Computed values

When fcc Cu(110) with one adsorbed Cu atom per cell (108 Å² surface cell) is calculated with r²SCAN, the mean distance between added Cu atoms and their bonded Cu neighbors in the substrate is 2.43 Å.